{"formula": "Mo(NO)(ads) → Mo(ads) + NO(ads) on Mo(321)", "xc": "rev-vdW-DF2", "TS Mo···O distance (bond cleavage) [angstrom]": 3.49, "magnitude of the imaginary frequency at the transition state in the rigid-slab approximation [cm⁻¹]": 110, "net atomic Bader charges summed over the adsorbate in the transition state [e]": -1.33, "ZPE(TS) − ZPE(reactant state) [eV]": 0.00}